Simulation summary

crystal, space group, case, theory, electron affinity (EA) [eV]
ordered AlP0.2As0.8, R3m, "(11-20) surface, 4.0 Å film", DFT (PBEsol), 3.6